Computed values

When a platinum atom occupying a titanium lattice site (Pt(Ti)) in rutile TiO2 (P42/mnm) (charge -2, atom: Pt with 6 O at 2.02 to 2.05 Å, part of the defect) is calculated with r²SCAN ΔSCF (remark: such values missed their lab check, which had only other elements; the ground state's spin is unsure), the initial-state part of the Pt 4f shift (relative to Pt on Ti's site at charge 0) is -1.22 eV.